cubic NaCl (Fm-3m, no. 225), brittle cleavage parallel to the (211) crystallographic plane, for a stepped cleave in a cell measuring 7.92 by 9.69 Å / PBEsol on rescaled r2SCAN geometries (remark: not checked against measurements) / relaxed cleavage energy (sum over both faces, most stable structure found in r2SCAN) 0.786 J/m^2
melt-quenched amorphous InGaZnO4 (quench rate 270 K/ps), O atom (bonded to 2 In and 2 Zn; 3.84 Å from the defect) at interstitial H (charge -1; as a hydroxyl; nearest metals Zn at 2.4 Å, Zn at 2.5 Å, Ga at 2.5 Å, Zn at 2.9 Å and Zn at 3.1 Å) / LAK on r2SCAN geometries (remark: such values missed their lab check; a learned potential made the glass; metals trap two of the electrons, and in HSE06 such forms are almost never as stable as charge +1) / ¹⁷O NMR quadrupolar coupling parameter C_Q -3.37 MHz
CH3F on the Al/Ni-terminated (110) surface of NiAl / detailed balance with unit sticking on r2SCAN+rVV10//rev-vdW-DF2 (remark: the same calculation in rev-vdW-DF2 missed its lab check on binding energies) / log10 k_des (s⁻¹) at 200 °C 11.8 / log10 k_des (s⁻¹) at 300 °C 12.1 / log10 k_des (s⁻¹) at 400 °C 12.4
SbI3 adsorbed on α-cristobalite SiO2(101) with 4.9 single silanols per nm², coverage 0.61 per nm², intact / r2SCAN+rVV10 (remark: this method missed its lab check) / E_slab+ads − E_slab − E_ads,free -0.79 eV
pseudomorphic iron on iridium (100) / RPBE (remark: the same calculation in r2SCAN+rVV10 missed its lab check on wetting) / incremental formation energy per atom of layer 1 vs. unstrained bulk metal (negative values indicate wetting) -0.20 eV / ΔE per atom for adding monolayer 2 from unstrained bulk metal 0.03 eV / ΔE per atom for adding monolayer 3 from unstrained bulk metal -0.02 eV / surface energy change Δγ at 1 ML, with the film metal referenced to its bulk -0.42 J/m^2 / −E_ads per atom for the first monolayer, relative to free atoms (positive = bound) 4.47 eV / first-monolayer subsurface energy relative to the surface overlayer, per atom (negative if burial is favoured) -0.02 eV
clean Ru(0001) surface, surface Ru atom (bonded to 9 Ru, and to N of the adsorbate; level with the adsorbate-free surface's top heavy atom; one of 3 alike) beside the adsorbed product of the step N2H4 → NHNH2* + H* (N2H4 dissociates at a bond to H), surface coverage 0.99 nm⁻² / RPBE ΔSCF on r2SCAN+rVV10 geometries (remark: the product may have lower forms) / Ru 3d5/2 core-level binding energy (CLBE, Fermi-level reference, aligned to one measured peak) 279.83 eV / ΔBE(Ru 3d5/2) vs. the substrate peak -0.17 eV
clean Cu(111) surface / r2SCAN on r2SCAN+rVV10 geometries / vacuum work function 4.85 eV
an isolated pair of neutral Sb and Pb atoms, lowest electronic state found, the interaction energy over the bare nuclei's repulsion / scalar-relativistic r2SCAN (remark: not checked against measurements; lacks spin-orbit coupling, which matters here) / interatomic screening function at 2 Å separation 9.89e-05 / interatomic screening function at 2.2 Å separation -1.32e-05 / interatomic screening function at 2.4 Å separation -6.51e-05
CH3F adsorbate on IrSi(011) with Si termination, indexed with axes b < a < c / optB88-vdW//rev-vdW-DF2 (remark: the same calculation in rev-vdW-DF2 missed its lab check) / chemisorption or physisorption energy (negative if bound) -0.35 eV / formation energy referenced to gas-phase CH4, HF and H2 0.72 eV
cyclo[CH2CH2CH2CHCH]* → cyclo[CH2CH2CHCHCH]* + H* on Co/Si-terminated CoSi2(110) / rev-vdW-DF2 (remark: this method missed its lab check) / activation energy from the adsorbed reactant 0.83 eV / apparent activation barrier, referenced to the gas-phase reactant -0.55 eV
P21/c-phase ZrO2 with 12.5% of cation sites Gd, 6.25% of cation sites Ge and 3.12% of O sites vacant to compensate charge, zero pressure, one Zr26Gd4Ge2O62 SQS / r2SCAN+rVV10 / monoclinic β angle 98.0 deg / V/N_cation 35.69 Å³
aqueous cleavage of the B-N bond of B(OH)2-NHBH2 (a cluster model of boron nitride) by HF, 3 additional explicit water molecules, 1 M etchant, associative mechanism / DLPNO-CCSD(T)/CBS//B3LYP-D4 plus ωB97M-V/SMD solvation (remark: this method missed its lab check) / reactant-complex free energy at 25 °C, referenced to the free reactants 24.8 kJ mol⁻¹ / Gibbs free energy of the first transition state (B-F bond formation and H transfer) relative to the separated reactants at 25 °C 66.6 kJ mol⁻¹ / G_rel of the 1st intermediate (adduct, T = 25 °C, referenced to separated reactants) 44.0 kJ mol⁻¹ / Gibbs free energy of the second transition state (H transfer) relative to the separated reactants at 25 °C 73.9 kJ mol⁻¹ / ΔG(IM2) relative to isolated reactants (adduct, T = 25 °C) 42.4 kJ mol⁻¹ / ΔG(separated reactants → product complex) at 25 °C -17.0 kJ mol⁻¹